{"formula": "Zn8S3Se3Te2", "sg": "P3m1", "xc": "PBE+D3", "electron effective mass [mₑ]": 0.12}